Calculated properties

Calculations on the reaction O-H* + MoCp2H2 → O-MoH(C5H5)2* + H2 (MoCp2H2 = bis(cyclopentadienyl)dihydridomolybdenum) on a-HfO2 slab with 6.7 surface OH per nm² (1.19 nm² cell) with optB88-vdW//r2SCAN+rVV10 (remark: r2SCAN+rVV10 missed its lab check on barriers; one patch of a glass that a learned potential made) yield an Ea from the adsorbed state of 2.02 eV and a transition-state energy relative to the separated reactants of 0.60 eV. Calculations on the reaction Si2Cl6 → SiCl3* + SiCl3* at a full inhibitor layer of aniline (bound by aniline → C6H6N* + ½ H2; 4.5 per nm²) on clean TiN(100) surface (1.78 nm² cell) with r2SCAN+rVV10 (remark: not checked against measurements; a higher saddle may lie on the way; its electronic state is in doubt; other bonds change too; the inhibitors move aside, over an unknown barrier) yield an Ea from the adsorbed state of 3.16 eV.